* reaction MoI4(g) + Si3H8(g) → MoSi2(s) + SiI4(g) + 4 H2(g): CCSD(T) with measured sublimation enthalpies and rev-vdW-DF2's formation energy of the solid ΔrH(298 K) -4.74 eV
* the reaction Ta(N(CH3)2)5(g) + 2 SiHCl3(g) → TaSi2(s) + 5 HCN(g) + 1/2 H2(g) + 5 CH4(g) + 6 HCl(g): ωB97M(2) with measured sublimation enthalpies and rev-vdW-DF2's formation energy of the solid (remark: the same calculation in ωB97M-V missed its lab check) ΔrH(298 K) 8.47 eV
* reaction TiCpCl3(g) + 2 SiH3CH3(g) → TiSi2(s) + 7/5 CpH(g) + 14/5 H2(g) + 3 HCl(g): CCSD(T) with measured sublimation enthalpies and rev-vdW-DF2's formation energy of the solid ΔrH(298 K) 4.08 eV
* reaction MoH2Cp2(g) + 10 NH3(g) → Mo(s) + 10 HCN(g) + 16 H2(g): CCSD(T) with measured sublimation enthalpies ΔrH(298 K) 15.52 eV